Pd vacancy (V_Pd) in amorphous Pd$_{78}$Cu$_{6}$Si$_{16}$ (site-averaged) was studied in r²SCAN (remark: not checked against measurements; a learned potential made the glass; sites were chosen for an easy hop of the host's atom), where its barrier for a neighbouring Pd atom to hop in equals 0.33 eV.